Computed values

1. S at the asymmetric 52.2° grain boundary (3 -4 0)/(2 -11 10) (Σ75) in CsCl-type NiAl, lowest arrangement found, 3.25 solute atoms per nm²: DFT (r2SCAN) (remark: not checked against measurements; the solute changed the boundary's structure; counted from an added atom in the bulk, though it's lower there on a host's site) segregation energy from an interstitial site in bulk NiAl (negative if bound) (mean per solute atom) -4.69 eV